## Si: silicon with 2 C and 1 O added, and 1 Si removed, structure e55f40
PBEsol results
E − E<sub>initial</sub>: -0.65 eV